First-principles data

r2SCAN+D4 gives triclinic Si2N2H3Cl13 in No. 1 a density ρ of 1.87 g cm⁻³. DFT (r2SCAN) gives NiMn2FeO6 in R3 a density ρ of 5.55 g cm⁻³, a formation energy with respect to competing phases of 25 meV per atom, a cohesive energy of 5.07 eV/atom and an electronic density of states at the Fermi level N(E_F) of 0.53 per eV per atom. DFT (r2SCAN) gives WTc2C3 in P-62m a density ρ of 11.53 g cm⁻³, a cohesive energy of 7.25 eV/atom and an electronic density of states at the Fermi level N(E_F) of 0.18 per eV per atom. r2SCAN+D4 predicts that PH2Cl in Cmc21 has a density ρ of 1.61 g cm⁻³ and a formation energy with respect to competing phases of 103 meV per atom. r2SCAN+rVV10 gives cubic Cs2PbCdBr6 in No. 225 a computed minimum direct band gap of 3.06 eV. r2SCAN+rVV10 gives monoclinic CoO2H in No. 12 (no spin) a computed minimum direct band gap of 1.72 eV. hybrid DFT (HSE06) gives monoclinic K3LiAg2As2 in No. 12 a volume per atom of 28 Å^3/atom. r2SCAN+rVV10 predicts that Rb2SnO3 in Cmcm has a modulus of rigidity of 19 GPa and a Young's modulus of 52 GPa. hybrid DFT (HSE06) gives tetragonal CsCuCd2Se3 in No. 131 a computed energy band gap of 0.8 eV. DFT (r2SCAN) gives LuTiVB6 in P-6m2 a ΔH_f of -0.8 eV/atom. PBEsol+DMFT at 600 K with a fixed double counting gives NiSe in R3m a proportion of states on the magnetic ions at the poorer edge of the DMFT band gap, defined as 0 if the gap is absent or set by a broad band of 0.0 %. DFT (r2SCAN) predicts that trigonal W8Re3C6 in No. 164 has a ΔH_f of 0.0 eV/atom. an independent-particle absorption spectrum (r2SCAN+U+rVV10, shifted to HSE06's gap) gives CdCl2-type MnCl2 (gap: HSE06, wavelength: 589, thickness: 500) an Abbe no. of 41.0. DFT-PBE gives tetragonal Y2O2Te in No. 139 a ΔH_f of -3.0 eV/atom. DFT (r2SCAN) gives monoclinic Cs2PdF4 in No. 12 a computed minimum direct band gap of 2.61 eV. hybrid DFT (HSE06) predicts that trigonal RbKBe2As2 in No. 164 has a computed minimum direct band gap of 1.64 eV.